Simulation summary

1. LuAgSe2 (P212121, No. 19), uniaxial strain ε = +1.2% along [100]: r2SCAN maximum first-shell bond length around selenium 2.837 angstrom
2. ordered ZnS0.25Se0.75 (Pmm2, No. 25), pressure: 4 GPa: rev-vdW-DF2 maximum first-shell bond length around selenium 2.583 angstrom, volume change -8.925 %
3. Te2Se7 (P1, No. 1), pressure: 2 GPa: PBEsol maximum first-shell bond length around selenium 2.663 angstrom, volume change -5.728 %
4. ordered GeS0.125Se0.875 (Pm, No. 6), uniaxial strain ε = -1.2% along [010]: rev-vdW-DF2 maximum first-shell bond length around selenium 2.606 angstrom, average transverse strain 0.522 %
5. TaVSe5 (Pm, No. 6), pressure: 3 GPa: PBEsol maximum first-shell bond length around selenium 2.516 angstrom, volume change -12.62 %
6. NbWMo2Se8 (Imm2, No. 44): PBE+D3(BJ) maximum first-shell bond length around selenium 2.583 angstrom
7. HfTaSe4 (P2/m, No. 10), under biaxial strain of +1.2% in the (100) plane: PBE+D3(BJ) maximum first-shell bond length around selenium 2.666 angstrom, εzz (z normal to the (100) plane) -0.478 %
8. NbWS3Se (C2/m), -0.75% biaxial strain in the (100) plane: PBE+D3(BJ) maximum first-shell bond length around selenium 2.568 angstrom, εzz (z normal to the (100) plane) 0.209 %